Computed values

[r²SCAN] HfB2 (space group P6/mmm), AlB2-type structure, in shear on (10-10) along [-12-10], other stresses relaxed: lowest phonon frequency at 17.5% shear strain (small-supercell wavevectors, translational modes excluded, negative if imaginary) = 3.58 THz
[r²SCAN] CuBe (space group Pm-3m), under uniaxial tension along [111], all other stress components relaxed: min. phonon freq. (7.5% tensile strain, small-supercell q-points, excl. Γ acoustic modes, imaginary if < 0) = 2.55 THz, min. phonon freq. (10% tensile strain, small-supercell q-points, excl. Γ acoustic modes, imaginary if < 0) = 1.59 THz
[r²SCAN] Ti2AlC (space group P63/mmc), MAX-phase structure, in tension along [2-1-10], other stresses relaxed: min. phonon freq. (20% tensile strain, small-supercell q-points, excl. Γ acoustic modes, imaginary if < 0) = 1.83 THz
[r²SCAN] BZO (space group Pm-3m), cubic perovskite structure, stretched along [111] with the remaining stresses relaxed to zero: min. phonon freq. (5% tensile strain, small-supercell q-points, excl. Γ acoustic modes, imaginary if < 0) = 1.66 THz
[r²SCAN] cadmium telluride (space group F-43m), strained along the (100) plane normal, no lateral cell relaxation (remark: past the first instability in r2SCAN): min. phonon freq. (27% tensile strain, small-supercell q-points, excl. Γ acoustic modes, imaginary if < 0) = -0.60 THz, min. phonon freq. (30% tensile strain, small-supercell q-points, excl. Γ acoustic modes, imaginary if < 0) = -1.29 THz, min. phonon freq. (33% tensile strain, small-supercell q-points, excl. Γ acoustic modes, imaginary if < 0) = -1.73 THz, min. phonon freq. (39% tensile strain, small-supercell q-points, excl. Γ acoustic modes, imaginary if < 0) = -2.34 THz
[r²SCAN] niobium trialuminide (space group I4/mmm), D0₂₂-type, tensile strain along [001] with all other stress components relaxed: min. phonon freq. (12.5% tensile strain, small-supercell q-points, excl. Γ acoustic modes, imaginary if < 0) = 2.57 THz, min. phonon freq. (15% tensile strain, small-supercell q-points, excl. Γ acoustic modes, imaginary if < 0) = 1.47 THz